Relaxed structures from a DFT study of the reaction O-H* + Nb(OEt)5 → O-Nb(OEt)4* + EtOH (first ligand exchange) on hydroxylated α-Al2O3(0001), with 15.3 bridging OH per nm²

They can include metastable forms, forms that only their symmetry keeps from distorting, and reference structures, such as a clean host or a free molecule. Many lattices were held, and may come from another functional. Learned potentials proposed many of the starting structures, and made any amorphous part.

A free molecule (10 C, 25 H, 1 Nb and 5 O atoms), relaxed in r2SCAN+rVV10:
41
pbc="F F F"
Nb 0.383 0.299 -0.288
C -3.329 -0.386 -0.439
C -2.221 -0.874 -1.349
O -1.001 -0.994 -0.641
H -4.274 -0.316 -0.984
H -3.465 -1.069 0.403
H -3.088 0.605 -0.042
H -2.466 -1.865 -1.751
H -2.091 -0.189 -2.198
C 1.63 -3.185 1.718
C 0.6 -2.075 1.792
O 0.998 -0.982 1.009
H 2.6 -2.832 2.076
H 1.748 -3.528 0.687
H 1.323 -4.035 2.333
H 0.473 -1.746 2.834
H -0.377 -2.428 1.428
C -0.933 1.135 3.175
C 0.379 1.511 2.517
O 0.222 1.611 1.114
H -1.703 1.875 2.944
H -1.274 0.161 2.814
H -0.818 1.081 4.262
H 1.154 0.769 2.75
H 0.726 2.486 2.881
C 2.771 -1.941 -2.1
C 3.087 -0.714 -1.273
O 2.001 0.196 -1.281
H 1.902 -2.463 -1.689
H 2.549 -1.663 -3.133
H 3.62 -2.63 -2.101
H 3.305 -0.998 -0.234
H 3.96 -0.187 -1.675
C -0.802 3.721 -2.43
C -1.34 2.68 -1.467
O -0.484 1.57 -1.416
H -1.471 4.585 -2.466
H 0.186 4.058 -2.109
H -0.714 3.306 -3.436
H -2.342 2.354 -1.782
H -1.425 3.097 -0.452

A slab (49 Al, 10 C, 46 H, 1 Nb and 89 O atoms), relaxed in r2SCAN+rVV10 with the first 35 atoms held:
195
Lattice="12.5758 0 0 -6.2879 10.891 0 0 0 27.5" pbc="T T F"
Al 0.001 0 6
Al 8.085 1.556 6
Al 3.594 3.112 6
Al -0.897 4.668 6
Al 7.187 6.224 6
Al 2.696 7.78 6
Al -1.796 9.335 6
O 11.002 0.59 6.137
O 1.299 1.069 6.137
O 3.871 1.453 6.137
O 6.511 2.146 6.137
O 9.383 2.625 6.137
O -0.621 3.009 6.137
O 2.019 3.702 6.137
O 4.892 4.181 6.137
O 7.464 4.565 6.137
O -2.472 5.258 6.137
O 0.401 5.737 6.137
O 2.972 6.121 6.137
O 5.612 6.814 6.137
O -4.091 7.293 6.137
O -1.519 7.677 6.137
O 1.121 8.369 6.137
O 3.994 8.848 6.137
O 6.565 9.233 6.137
O -3.37 9.925 6.137
O -0.498 10.404 6.137
O 2.074 10.789 6.137
Al 5.391 1.038 7.002
Al 0.899 2.594 7.002
Al 8.984 4.149 7.002
Al 4.492 5.705 7.002
Al 0.001 7.261 7.002
Al -4.491 8.817 7.002
Al 3.594 10.373 7.002
Al 2.695 0.518 7.28
Al 10.78 2.074 7.28
Al 6.291 3.631 7.279
Al 1.798 5.187 7.278
Al -2.696 6.743 7.278
Al 5.391 8.299 7.28
Al 0.9 9.855 7.278
O 4.277 0.067 8.277
O 6.789 0.558 8.275
O 9.601 0.93 8.276
O -0.213 1.623 8.279
O 2.296 2.122 8.283
O 5.111 2.49 8.278
O 7.87 3.176 8.279
O 10.38 3.67 8.275
O 0.619 4.044 8.283
O 3.378 4.731 8.277
O 5.888 5.223 8.278
O 8.698 5.598 8.278
O -1.118 6.291 8.274
O 1.397 6.782 8.275
O 4.205 7.152 8.278
O 6.972 7.846 8.277
O -3.094 8.339 8.276
O -0.284 8.712 8.277
O 2.479 9.4 8.277
O 4.992 9.893 8.278
O -4.773 10.268 8.277
Al 3.602 3.113 9.143
Al -0.905 4.666 9.145
Al 2.694 7.778 9.149
Al 0.004 -0.001 9.153
Al 8.09 1.551 9.15
Al 7.186 6.223 9.152
Al -1.799 9.336 9.15
Al 5.393 1.035 9.607
Al 0.9 2.595 9.612
Al 8.976 4.148 9.61
Al 4.493 5.709 9.607
Al -0.01 7.272 9.597
Al -4.494 8.816 9.61
Al 3.596 10.366 9.608
O 3.864 1.673 10.444
O 0.19 5.635 10.438
O 5.808 6.704 10.45
O 8.367 0.117 10.458
O 11.189 0.475 10.465
O 1.114 0.964 10.462
O 6.703 2.028 10.46
O 9.201 2.518 10.462
O -0.62 3.233 10.459
O 2.217 3.613 10.494
O 4.691 4.081 10.479
O 7.459 4.784 10.463
O -2.292 5.14 10.466
O 2.959 6.312 10.46
O 8.301 7.184 10.462
O -1.521 7.902 10.46
O 1.308 8.249 10.459
O 3.806 8.729 10.456
O 6.566 9.457 10.462
O -3.184 9.812 10.465
O -0.68 10.297 10.461
Al 1.737 5.202 11.336
Al 2.697 0.51 11.395
Al 10.783 2.071 11.383
Al 6.297 3.618 11.396
Al -2.696 6.739 11.383
Al 5.396 8.293 11.396
Al 0.908 9.845 11.377
Al 12.557 0.015 11.723
Al 8.068 1.573 11.719
Al 3.597 3.093 11.703
Al -0.92 4.681 11.718
Al 7.165 6.236 11.721
Al 2.687 7.785 11.722
Al -1.813 9.355 11.717
O 5.134 2.62 12.534
O 4.232 7.333 12.508
O 6.964 0.425 12.616
O 9.612 1.104 12.567
O -0.409 1.551 12.615
O 2.446 2.001 12.568
H 0.347 2.168 12.598
O 7.663 3.092 12.626
O -2.026 3.551 12.622
O 0.643 4.236 12.552
O 6.01 5.116 12.564
H 4.088 5.203 12.628
O 8.708 5.76 12.563
O -1.315 6.212 12.613
O 1.569 6.634 12.558
H -0.57 6.84 12.623
O 6.771 7.759 12.627
O -2.939 8.22 12.604
O -0.272 8.874 12.57
O 2.276 9.31 12.617
O 5.137 9.783 12.599
H 3.047 9.907 12.635
O -4.768 10.435 12.568
O -2.219 10.87 12.623
H 4.8 0.623 12.664
H 8.403 3.724 12.662
H 7.528 8.372 12.652
O 3.328 4.604 12.847
H 7.419 0.108 13.403
H 5.264 2.914 13.449
H -1.597 3.255 13.43
H -2.544 7.935 13.433
H 5.48 9.457 13.435
H 9.761 1.394 13.468
H 2.763 1.848 13.467
H 0.776 4.527 13.472
H 6.165 4.86 13.482
H 8.854 6.016 13.474
H 1.725 6.385 13.476
H 4.339 7.19 13.456
H -0.133 9.205 13.459
H -4.602 10.704 13.472
H 0.867 2.06 14.75
H 6.161 1.39 14.854
H 3.422 9.054 14.941
O 5.225 3.904 14.992
O 1.47 5.138 15.024
H -1.195 5.425 14.97
Nb 3.382 4.585 15.07
O 3.935 6.445 15.077
O 2.736 2.757 15.213
H 2.5 0.158 15.303
H 0.686 7.005 15.379
H 7.171 3.566 15.518
C 1.56 2.082 15.603
H 5.467 7.687 15.592
C 0.693 5.999 15.83
C 6.004 1.787 15.861
C 6.162 3.296 15.857
C 4.453 7.433 15.937
C -0.727 5.481 15.958
C 3.568 8.665 15.953
C 1.888 0.671 16.055
H 0.974 0.092 16.22
H 5 1.505 16.185
H 1.063 2.642 16.407
H -0.732 4.487 16.415
H 2.585 8.422 16.365
H 6.735 1.332 16.537
H -1.324 6.15 16.586
H 4.018 9.446 16.574
H 1.174 6.09 16.816
H 6.016 3.71 16.866
H 4.539 6.998 16.944
H 2.465 0.678 16.984
O 3.447 4.719 16.986
H 3.459 2.824 17.784
C 3.171 3.849 18.059
H 2.087 3.845 18.246
H 4.987 4.294 19.136
C 3.907 4.299 19.305
H 3.609 5.314 19.579
H 3.684 3.633 20.143

A slab (49 Al, 10 C, 46 H, 1 Nb and 89 O atoms), relaxed in r2SCAN+rVV10 with the first 35 atoms held:
195
Lattice="12.5758 0 0 -6.2879 10.891 0 0 0 27.5" pbc="T T F"
Al 0.001 0 6
Al 8.085 1.556 6
Al 3.594 3.112 6
Al -0.897 4.668 6
Al 7.187 6.224 6
Al 2.696 7.78 6
Al -1.796 9.335 6
O 11.002 0.59 6.137
O 1.299 1.069 6.137
O 3.871 1.453 6.137
O 6.511 2.146 6.137
O 9.383 2.625 6.137
O -0.621 3.009 6.137
O 2.019 3.702 6.137
O 4.892 4.181 6.137
O 7.464 4.565 6.137
O -2.472 5.258 6.137
O 0.401 5.737 6.137
O 2.972 6.121 6.137
O 5.612 6.814 6.137
O -4.091 7.293 6.137
O -1.519 7.677 6.137
O 1.121 8.369 6.137
O 3.994 8.848 6.137
O 6.565 9.233 6.137
O -3.37 9.925 6.137
O -0.498 10.404 6.137
O 2.074 10.789 6.137
Al 5.391 1.038 7.002
Al 0.899 2.594 7.002
Al 8.984 4.149 7.002
Al 4.492 5.705 7.002
Al 0.001 7.261 7.002
Al -4.491 8.817 7.002
Al 3.594 10.373 7.002
Al 2.696 0.519 7.282
Al 10.78 2.074 7.28
Al 6.289 3.629 7.28
Al 1.798 5.184 7.279
Al -2.695 6.743 7.277
Al 5.391 8.299 7.278
Al 0.899 9.856 7.278
O 4.278 0.067 8.278
O 6.789 0.558 8.276
O 9.599 0.93 8.278
O -0.216 1.623 8.277
O 2.295 2.122 8.286
O 5.109 2.49 8.28
O 7.869 3.178 8.279
O 10.378 3.67 8.273
O 0.618 4.043 8.281
O 3.377 4.729 8.28
O 5.886 5.224 8.279
O 8.697 5.599 8.275
O -1.117 6.291 8.273
O 1.399 6.78 8.275
O 4.204 7.151 8.278
O 6.972 7.847 8.275
O -3.091 8.34 8.276
O -0.281 8.711 8.276
O 2.481 9.401 8.277
O 4.992 9.893 8.278
O -4.771 10.268 8.275
Al -0.904 4.665 9.143
Al 7.186 6.223 9.147
Al 2.693 7.779 9.142
Al 0.006 0.003 9.151
Al 8.086 1.553 9.153
Al 3.6 3.107 9.162
Al -1.792 9.337 9.151
Al 5.389 1.039 9.614
Al 0.897 2.595 9.615
Al 8.973 4.147 9.608
Al 4.488 5.699 9.601
Al -0.005 7.265 9.599
Al -4.484 8.82 9.603
Al 3.593 10.37 9.607
O 0.19 5.629 10.438
O 5.799 6.714 10.446
O 8.367 0.116 10.462
O 11.186 0.471 10.469
O 1.109 0.962 10.458
O 3.866 1.679 10.453
O 6.699 2.033 10.463
O 9.196 2.518 10.462
O -0.63 3.229 10.455
O 2.209 3.614 10.5
O 4.679 4.082 10.483
O 7.456 4.791 10.458
O -2.297 5.143 10.461
O 2.966 6.306 10.475
O 8.305 7.187 10.456
O -1.516 7.903 10.458
O 1.316 8.249 10.453
O 3.81 8.728 10.457
O 6.572 9.462 10.451
O -3.178 9.813 10.463
O -0.673 10.296 10.464
Al 2.7 0.514 11.392
Al 10.776 2.068 11.385
Al 6.279 3.633 11.398
Al 1.734 5.182 11.367
Al -2.69 6.745 11.38
Al 5.415 8.312 11.36
Al 0.918 9.841 11.384
Al 12.555 0.017 11.724
Al 8.06 1.581 11.722
Al 3.577 3.13 11.746
Al -0.939 4.68 11.71
Al 7.188 6.242 11.712
Al 2.69 7.766 11.701
Al -1.804 9.36 11.718
H 4.554 6.362 12.426
O 2.426 1.976 12.548
O 5.127 2.637 12.549
O 5.993 5.16 12.522
O 1.57 6.63 12.545
O 6.968 0.418 12.618
O 9.603 1.103 12.572
O -0.42 1.544 12.623
H 0.337 2.161 12.615
O 7.649 3.103 12.622
O -2.046 3.549 12.615
O 0.598 4.226 12.553
O 8.718 5.764 12.56
O -1.317 6.215 12.611
H -0.57 6.839 12.61
O 4.258 7.291 12.557
O 6.784 7.77 12.604
O -2.934 8.224 12.6
H 7.537 8.388 12.63
O -0.262 8.867 12.568
O 2.303 9.277 12.622
O 5.133 9.756 12.589
O -4.773 10.421 12.563
O -2.218 10.867 12.626
H 4.794 0.626 12.677
H 8.388 3.735 12.665
H 3.062 9.888 12.65
O 3.198 4.521 12.951
H 7.401 0.126 13.426
H -1.614 3.263 13.426
H -2.544 7.936 13.43
H 5.5 9.407 13.407
H 9.753 1.405 13.469
H 2.709 1.853 13.464
H 5.294 2.922 13.458
H 0.725 4.538 13.466
H 5.985 4.917 13.462
H 8.856 6.015 13.474
H 1.618 6.388 13.479
H -0.114 9.176 13.463
H -4.596 10.695 13.465
H 3.988 7.059 13.949
H 0.904 1.931 14.922
O 5.234 4.173 14.914
Nb 3.295 4.546 14.868
O 1.438 5.249 14.94
O 3.819 6.679 14.904
H 6.794 2.012 15.017
H -1.214 5.466 15.05
O 2.784 2.712 15.152
H 4.032 9.31 15.246
H 2.635 0.102 15.325
H 5.709 7.402 15.297
H 0.656 7.056 15.501
C 1.685 2.008 15.693
H 7.121 4.381 15.683
C 4.732 7.34 15.796
C 6.179 3.864 15.918
C 0.701 6.017 15.866
C 6.407 2.365 15.977
C -0.701 5.458 16.017
C 2.13 0.629 16.142
C 4.197 8.712 16.148
H 5.466 1.848 16.187
H -0.664 4.431 16.392
H 1.272 0.035 16.47
H 1.263 2.575 16.534
H -1.278 6.061 16.725
H 4.822 6.706 16.68
H 3.242 8.622 16.671
H 7.127 2.118 16.763
O 3.364 4.797 16.822
H 1.237 6.032 16.825
H 4.9 9.243 16.797
H 5.809 4.247 16.879
H 2.841 0.702 16.969
H 3.428 3.097 17.966
C 3.11 4.152 18.034
H 2.025 4.143 18.233
H 4.906 4.828 19.028
C 3.824 4.839 19.184
H 3.501 5.88 19.263
H 3.609 4.337 20.131

A slab (49 Al, 10 C, 46 H, 1 Nb and 89 O atoms), relaxed in r2SCAN+rVV10 with the first 35 atoms held:
195
Lattice="12.5758 0 0 -6.2879 10.891 0 0 0 27.5" pbc="T T F"
Al 0.001 0 6
Al 8.085 1.556 6
Al 3.594 3.112 6
Al -0.897 4.668 6
Al 7.187 6.224 6
Al 2.696 7.78 6
Al -1.796 9.335 6
O 11.002 0.59 6.137
O 1.299 1.069 6.137
O 3.871 1.453 6.137
O 6.511 2.146 6.137
O 9.383 2.625 6.137
O -0.621 3.009 6.137
O 2.019 3.702 6.137
O 4.892 4.181 6.137
O 7.464 4.565 6.137
O -2.472 5.258 6.137
O 0.401 5.737 6.137
O 2.972 6.121 6.137
O 5.612 6.814 6.137
O -4.091 7.293 6.137
O -1.519 7.677 6.137
O 1.121 8.369 6.137
O 3.994 8.848 6.137
O 6.565 9.233 6.137
O -3.37 9.925 6.137
O -0.498 10.404 6.137
O 2.074 10.789 6.137
Al 5.391 1.038 7.002
Al 0.899 2.594 7.002
Al 8.984 4.149 7.002
Al 4.492 5.705 7.002
Al 0.001 7.261 7.002
Al -4.491 8.817 7.002
Al 3.594 10.373 7.002
Al 2.696 0.519 7.277
Al 10.779 2.076 7.277
Al 6.289 3.631 7.281
Al 1.799 5.187 7.278
Al -2.695 6.742 7.281
Al 5.391 8.296 7.279
Al 0.901 9.854 7.279
O 4.278 0.064 8.277
O 6.787 0.555 8.279
O 9.597 0.93 8.277
O -0.221 1.624 8.272
O 2.295 2.115 8.274
O 5.106 2.485 8.279
O 7.87 3.178 8.277
O 10.381 3.671 8.276
O 0.613 4.045 8.276
O 3.379 4.733 8.278
O 5.891 5.225 8.279
O 8.701 5.6 8.277
O -1.113 6.292 8.279
O 1.398 6.781 8.275
O 4.211 7.153 8.276
O 6.973 7.846 8.28
O -3.093 8.345 8.285
O -0.28 8.714 8.282
O 2.481 9.399 8.279
O 4.991 9.892 8.275
O -4.771 10.267 8.281
Al 12.57 0 9.141
Al 8.086 1.556 9.149
Al -0.901 4.669 9.149
Al 2.7 7.773 9.149
Al -1.789 9.339 9.147
Al 3.593 3.111 9.153
Al 7.189 6.222 9.156
Al 5.393 1.042 9.608
Al 0.891 2.607 9.596
Al 8.98 4.15 9.61
Al 4.495 5.697 9.611
Al 0.001 7.258 9.608
Al -4.488 8.816 9.613
Al 3.587 10.368 9.607
O 1.083 0.967 10.431
O 8.358 0.116 10.462
O 11.182 0.471 10.464
O 3.862 1.647 10.456
O 6.706 2.034 10.456
O 9.201 2.515 10.46
O -0.622 3.232 10.46
O 2.208 3.585 10.456
O 4.705 4.062 10.463
O 7.465 4.787 10.465
O -2.284 5.143 10.463
O 0.219 5.628 10.461
O 2.976 6.34 10.46
O 5.8 6.698 10.465
O 8.3 7.182 10.46
O -1.528 7.899 10.452
O 1.313 8.251 10.458
O 3.811 8.739 10.461
O 6.569 9.457 10.461
O -3.171 9.845 10.488
O -0.697 10.309 10.488
Al 2.634 0.543 11.32
Al 10.779 2.07 11.381
Al 6.293 3.629 11.405
Al 1.807 5.175 11.381
Al -2.692 6.732 11.406
Al 5.393 8.291 11.381
Al 0.91 9.841 11.389
Al 12.55 0.012 11.713
Al 8.066 1.571 11.713
Al 3.591 3.118 11.731
Al -0.914 4.685 11.713
Al 7.173 6.24 11.727
Al 2.678 7.792 11.717
Al -1.797 9.314 11.712
O 2.467 1.964 12.532
O 5.131 2.691 12.529
O -2.957 8.227 12.543
O -0.245 8.851 12.527
O 6.919 0.446 12.589
O 9.605 1.091 12.559
O -0.417 1.54 12.618
H 0.326 2.171 12.617
O 7.676 3.094 12.622
O -2.04 3.549 12.603
H 8.431 3.709 12.642
O 0.624 4.202 12.572
O 3.164 4.64 12.624
O 6.037 5.125 12.598
O 8.716 5.761 12.567
O -1.315 6.197 12.62
O 1.564 6.653 12.612
H -0.585 6.84 12.649
O 4.221 7.326 12.567
O 6.776 7.777 12.614
H 7.528 8.397 12.599
O 2.281 9.319 12.618
O 5.154 9.775 12.614
H 3.032 9.938 12.645
O -4.748 10.468 12.558
H 5.009 0.486 12.685
H 3.938 5.232 12.66
O -2.066 10.806 12.871
H 5.303 2.386 13.432
H -1.643 3.263 13.43
H 6.343 4.792 13.445
H 1.992 6.356 13.42
H -0.141 9.131 13.446
H 5.57 9.477 13.429
H 7.209 0.188 13.471
H 9.775 1.327 13.472
H 2.576 1.719 13.464
H 0.758 4.534 13.462
H 8.945 5.98 13.472
H 4.38 7.599 13.471
H -2.95 8.206 13.512
H -4.642 10.824 13.453
H 7.652 6.946 14.848
H 7.874 2.1 14.861
H -0.739 7.536 14.87
H 1.672 8.281 14.888
O 2.419 0.803 14.971
O 5.254 1.467 14.973
H 2.361 3.471 14.999
O -3.199 9.064 15.137
H -5.236 9.364 15.105
Nb -2.147 10.745 15.085
O -0.608 9.56 15.203
H 0.598 1.666 15.296
H 5.864 3.317 15.602
C -0.346 8.23 15.627
C -4.468 8.862 15.717
C 1.582 1.607 15.781
C 7.785 7.386 15.84
C 1.144 8.032 15.814
C 7.463 1.888 15.852
C 5.991 2.258 15.877
C 2.176 2.991 15.966
H 7.591 0.825 16.082
H 1.358 6.991 16.078
H 8.581 6.859 16.374
H 6.849 7.247 16.39
H 3.128 2.927 16.501
H 1.493 3.619 16.548
H 8.015 2.476 16.592
H -0.896 8.036 16.556
H 1.525 8.674 16.614
H -4.484 9.344 16.707
H 1.459 1.108 16.752
H 5.571 2.124 16.885
O 4.066 0.071 16.985
H -0.524 10.118 17.776
H -2.483 8.562 18.128
C -1.507 10.487 18.103
H 4.955 0.437 18.788
C -2.284 9.393 18.81
H -3.242 9.777 19.17
H -1.717 9.015 19.666

A slab (49 Al, 10 C, 46 H, 1 Nb and 89 O atoms), relaxed in r2SCAN+rVV10 with the first 35 atoms held:
195
Lattice="12.5758 0 0 -6.2879 10.891 0 0 0 27.5" pbc="T T F"
Al 0.001 0 6
Al 8.085 1.556 6
Al 3.594 3.112 6
Al -0.897 4.668 6
Al 7.187 6.224 6
Al 2.696 7.78 6
Al -1.796 9.335 6
O 11.002 0.59 6.137
O 1.299 1.069 6.137
O 3.871 1.453 6.137
O 6.511 2.146 6.137
O 9.383 2.625 6.137
O -0.621 3.009 6.137
O 2.019 3.702 6.137
O 4.892 4.181 6.137
O 7.464 4.565 6.137
O -2.472 5.258 6.137
O 0.401 5.737 6.137
O 2.972 6.121 6.137
O 5.612 6.814 6.137
O -4.091 7.293 6.137
O -1.519 7.677 6.137
O 1.121 8.369 6.137
O 3.994 8.848 6.137
O 6.565 9.233 6.137
O -3.37 9.925 6.137
O -0.498 10.404 6.137
O 2.074 10.789 6.137
Al 5.391 1.038 7.002
Al 0.899 2.594 7.002
Al 8.984 4.149 7.002
Al 4.492 5.705 7.002
Al 0.001 7.261 7.002
Al -4.491 8.817 7.002
Al 3.594 10.373 7.002
Al 2.696 0.519 7.277
Al 10.779 2.076 7.277
Al 6.289 3.631 7.281
Al 1.799 5.187 7.278
Al -2.695 6.742 7.281
Al 5.391 8.297 7.279
Al 0.901 9.855 7.279
O 4.277 0.064 8.277
O 6.787 0.556 8.279
O 9.597 0.93 8.277
O -0.221 1.624 8.271
O 2.295 2.115 8.274
O 5.106 2.485 8.279
O 7.87 3.178 8.278
O 10.38 3.671 8.276
O 0.613 4.045 8.276
O 3.379 4.733 8.278
O 5.891 5.225 8.279
O 8.701 5.6 8.278
O -1.113 6.292 8.279
O 1.399 6.781 8.275
O 4.211 7.153 8.276
O 6.973 7.846 8.28
O -3.094 8.345 8.285
O -0.28 8.714 8.282
O 2.481 9.399 8.279
O 4.991 9.892 8.275
O -4.771 10.267 8.281
Al 12.57 0 9.141
Al 8.086 1.556 9.15
Al -0.901 4.669 9.149
Al 2.7 7.773 9.148
Al -1.789 9.339 9.147
Al 3.593 3.11 9.153
Al 7.189 6.222 9.156
Al 5.393 1.042 9.607
Al 0.89 2.607 9.595
Al 8.98 4.15 9.61
Al 4.495 5.697 9.611
Al 0.001 7.259 9.608
Al -4.489 8.816 9.613
Al 3.588 10.368 9.607
O 1.082 0.966 10.428
O 8.358 0.116 10.461
O 11.181 0.471 10.464
O 3.863 1.648 10.455
O 6.706 2.033 10.457
O 9.2 2.516 10.461
O -0.622 3.233 10.459
O 2.208 3.586 10.454
O 4.706 4.061 10.465
O 7.465 4.788 10.466
O -2.284 5.144 10.462
O 0.219 5.629 10.461
O 2.977 6.34 10.46
O 5.8 6.697 10.467
O 8.3 7.184 10.464
O -1.529 7.9 10.451
O 1.314 8.251 10.456
O 3.812 8.738 10.46
O 6.567 9.456 10.461
O -3.172 9.843 10.49
O -0.698 10.31 10.487
Al 2.632 0.543 11.319
Al 10.78 2.071 11.381
Al 6.294 3.627 11.403
Al 1.807 5.175 11.382
Al -2.692 6.734 11.402
Al 5.394 8.291 11.382
Al 0.909 9.841 11.388
Al 12.55 0.012 11.713
Al 8.066 1.569 11.714
Al 3.589 3.117 11.73
Al -0.914 4.686 11.713
Al 7.172 6.239 11.729
Al 2.679 7.792 11.715
Al -1.797 9.318 11.713
O 2.462 1.966 12.524
O 5.131 2.674 12.529
O -0.246 8.851 12.523
O 6.923 0.443 12.595
O 9.607 1.093 12.56
O -0.417 1.541 12.616
H 0.329 2.169 12.616
O 7.676 3.093 12.621
O -2.04 3.551 12.604
H 8.431 3.708 12.639
O 0.623 4.205 12.572
O 3.166 4.638 12.626
O 6.038 5.119 12.6
O 8.717 5.761 12.565
O -1.316 6.201 12.619
O 1.566 6.653 12.611
H -0.585 6.844 12.646
O 4.221 7.325 12.567
O 6.775 7.774 12.62
O -2.957 8.23 12.557
H 7.53 8.391 12.61
O 2.284 9.32 12.614
O 5.153 9.774 12.614
H 3.035 9.938 12.64
O -4.75 10.468 12.554
H 4.989 0.507 12.683
H 3.937 5.233 12.659
O -2.073 10.81 12.87
H -1.638 3.261 13.428
H 6.353 4.793 13.447
H 1.992 6.356 13.42
H -0.149 9.142 13.441
H 5.57 9.479 13.43
H -4.631 10.827 13.448
H 7.226 0.174 13.469
H 9.773 1.33 13.473
H 2.564 1.706 13.455
H 5.298 2.451 13.454
H 0.756 4.536 13.462
H 8.95 5.967 13.471
H 4.381 7.601 13.471
H -2.875 8.159 13.518
H 7.833 2.168 14.845
H 1.73 8.324 14.824
O 2.422 0.784 14.91
H 7.759 6.913 14.918
H -0.662 7.533 14.867
H 2.291 3.445 14.965
H -5.173 9.332 15.039
O 5.232 1.496 15.06
Nb -2.117 10.757 15.095
O -3.141 9.069 15.234
O -0.572 9.567 15.152
H 0.59 1.593 15.313
C -0.274 8.254 15.6
C -4.447 8.873 15.728
C 1.593 1.557 15.761
C 7.475 1.908 15.846
H 5.842 3.323 15.754
C 1.224 8.09 15.765
C 2.152 2.958 15.936
C 7.821 7.398 15.896
H 7.626 0.838 16.023
C 6.003 2.254 15.965
H 1.461 7.061 16.056
H 3.122 2.921 16.438
H 6.853 7.265 16.389
H 1.47 3.563 16.541
H -3.986 6.91 16.501
H -0.802 8.07 16.545
H 1.607 8.76 16.541
H 8.057 2.468 16.584
H 1.519 1.051 16.734
H -4.547 9.397 16.691
O 4.046 0.086 16.996
H 5.631 2.051 16.98
H -2.406 9.087 17.79
H -0.029 9.893 18.012
C -2.171 10.114 18.107
C -0.795 10.171 18.741
H -2.936 10.422 18.833
H 5.709 0.29 19.096
H -0.736 9.483 19.59
